Calculated properties

zirconium copper silicide (ZrCuSi) (space group No. 194) / SevenNet-0 (machine-learned potential) (remark: without LO-TO splitting) / highest Γ-point phonon frequency 328 cm⁻¹
Sn2TaZrO6 (space group R3m) / PBEsol (remark: without LO-TO splitting) / highest Γ-point phonon frequency 751 cm⁻¹
C6H3I3 (space group No. 19), at 3 GPa / PET-MAD-S 1.6+D3(BJ) (machine-learned potential) (remark: without LO-TO splitting) / highest Γ-point phonon frequency 3224 cm⁻¹
copper calcium gallium telluride (CuCa2GaTe4) (space group No. 121) / MACE-MPA-0 (machine-learned potential) (remark: without LO-TO splitting) / highest Γ-point phonon frequency 191 cm⁻¹
CoPt2Cu2 (space group P-3m1) / EAM (force field) (remark: without LO-TO splitting) / highest Γ-point phonon frequency 266 cm⁻¹
BaSrSbBr (space group No. 160) / rev-vdW-DF2 (remark: without LO-TO splitting) / highest Γ-point phonon frequency 128 cm⁻¹
yttrium niobium oxide (Y6NbO12) (space group No. 148) / MACE-MPA-0 (machine-learned potential) (remark: without LO-TO splitting) / highest Γ-point phonon frequency 708 cm⁻¹
LaCoIrAsP (space group No. 21) / HSE06 (remark: without LO-TO splitting) / highest Γ-point phonon frequency 411 cm⁻¹
nickel tin phosphide (Ni5SnP) (space group No. 123) / PBEsol (remark: without LO-TO splitting) / highest Γ-point phonon frequency 390 cm⁻¹
cobalt copper oxide (CoCuO4) (space group No. 109) / PET-OMat-S (machine-learned potential) (remark: without LO-TO splitting) / highest Γ-point phonon frequency 645 cm⁻¹
intermetallic UNi5 (space group No. 216) / r2SCAN (remark: without LO-TO splitting) / highest Γ-point phonon frequency 407 cm⁻¹
Ba2SrGaO (space group P4/mmm) / MACE-MPA-0 (machine-learned potential) (remark: without LO-TO splitting) / highest Γ-point phonon frequency 208 cm⁻¹
Zr2HfTaC2N2 (space group No. 12) / SevenNet-0 (machine-learned potential) (remark: without LO-TO splitting) / highest Γ-point phonon frequency 600 cm⁻¹
alpha-niobium dioxide, +2.4% shear strain between [001] and [110] / r2SCAN (remark: without LO-TO splitting) / highest Γ-point phonon frequency 778 cm⁻¹
Ba2Al2P2O (space group No. 139) / MACE-MPA-0 (machine-learned potential) (remark: without LO-TO splitting) / highest Γ-point phonon frequency 318 cm⁻¹
intermetallic Mn5Fe2Ni7 (space group No. 123) / r2SCAN (remark: without LO-TO splitting) / highest Γ-point phonon frequency 266 cm⁻¹
intermetallic CrAu2 (space group No. 62) / r2SCAN (remark: not the ground state; without LO-TO splitting) / highest Γ-point phonon frequency 202 cm⁻¹
intermetallic V5Pt (space group No. 12) / r2SCAN (remark: without LO-TO splitting) / highest Γ-point phonon frequency 347 cm⁻¹
cesium ytterbium oxide (CsYbO2) (space group No. 166) / PBEsol (remark: without LO-TO splitting) / highest Γ-point phonon frequency 478 cm⁻¹
La6Pt2Au (space group P-31m) / PET-OMat-S (machine-learned potential) (remark: without LO-TO splitting) / highest Γ-point phonon frequency 126 cm⁻¹
In2Al2SbAs3 (space group P3m1) / MACE-MPA-0 (machine-learned potential) (remark: without LO-TO splitting) / highest Γ-point phonon frequency 335 cm⁻¹
intermetallic PdHgIn4 (space group No. 123) / PET-OMat-S (machine-learned potential) (remark: without LO-TO splitting) / highest Γ-point phonon frequency 143 cm⁻¹
zirconium vanadium rhenium germanide (Zr2VReGe2) (space group No. 115) / LDA (remark: without LO-TO splitting) / highest Γ-point phonon frequency 302 cm⁻¹
magnesium lead selenide (MgPb3Se4) (space group No. 215) / PET-OMAD-S (machine-learned potential) (remark: without LO-TO splitting) / highest Γ-point phonon frequency 229 cm⁻¹